First-principles data

1. ScInGa2O6 (R3), ε_biax = +0.75% in the (0001) plane: r2SCAN relative change in the (0001) interplanar spacing -0.677 %
2. In2CTe (R3m), ε_biax = +1% in the (0001) plane: PBEsol relative change in the (0001) interplanar spacing -0.487 %
3. ordered SnSe0.2Te0.8 (R-3m), ε_biax = +1% in the (0001) plane: PBEsol relative change in the (0001) interplanar spacing -1.033 %
4. hcp Tm, ε_biax = -1.5% in the (0001) plane: LDA relative change in the (0001) interplanar spacing 0.329 %
5. Nb4C2PS (P-6m2), -2.4% biaxial strain in the (0001) plane: PBE relative change in the (0001) interplanar spacing 2.446 %
6. TlBiSeTe (R3m), ε_biax = -3% in the (0001) plane: PBEsol relative change in the (0001) interplanar spacing 3.632 %
7. Sc2Zn2CP2 (P-6m2), ε_biax = -3.6% in the (0001) plane: PBE relative change in the (0001) interplanar spacing 1.135 %
8. YAlO3 (R-3), ε_biax = +1.5% in the (0001) plane: PBEsol relative change in the (0001) interplanar spacing -1.097 %
9. MoNiP2 (P-3m1), ε_biax = +0.8% in the (0001) plane: PBEsol relative change in the (0001) interplanar spacing -0.647 %
10. BaB2ZrO6 (R-3), ε_biax = -1% in the (0001) plane: PBEsol relative change in the (0001) interplanar spacing 1.687 %
11. Ti2AlN MAX phase, ε_biax = -0.8% in the (0001) plane: PBE relative change in the (0001) interplanar spacing 0.504 %
12. In2GaAlSb4 (P3m1), +1.2% biaxial strain in the (0001) plane: PBEsol relative change in the (0001) interplanar spacing -0.647 %